Computed values

| formula | symmetry | case | method | minimum optical phonon frequency ω_min at the Γ point (imaginary modes negative) [1/cm] |
|---|---|---|---|---|
| LiICl₂ | P6₃/mmc | - | PBEsol | -37.13 |
| AgSrSb | P6₃/mmc | - | r²SCAN | 41.70 |
| B₄PAsSb₂ | R3m | uniaxial [11-20] strain of -0.5% | PBEsol | 78.64 |
| Ga₄In₂P₃Sb₃ | P3m1 | - | PET-OMat-S (machine-learned potential) | 28.78 |